Calculated properties

Compound & Space group & System & Theory & Remark & Result \\
\hline
La2Ni2In & P4/mbm & - & vdW-DF & doubtful: it includes the strain energy of another functional's geometry & formation energy per atom -0.43 eV per atom \\
RuMo₃ & Fm-3m, #225 & - & GGA-PBE & - & bulk elastic modulus 264 GPa \\
Sn₂HfS₆ & C2/m, #12 & - & HSE06@PBE & - & calculated E_gap 1.37 eV \\
As₂Se₃ & C2/m, #12 & sheet, 2L & PW91 & - & CBM depth below vacuum 4.45 eV \\